At the r2SCAN meta-GGA level, Ge on Si's site at the C core of the Frank partial of vacancy type in SiC [P63mc] (4H polytype, Burgers vector 1/4[0001], line along ⟨11-20⟩, fault plane (0001), lowest core structure found, one defect per 12.3 Å of line) (remark: this method missed its lab check in Si; the clean core has a lower form, which was corrected for; the core shifts or is rebuilt, so it depends on the defects' spacing) shows a binding energy to the dislocation in charge state 0 (positive = attractive) of 0.57 eV.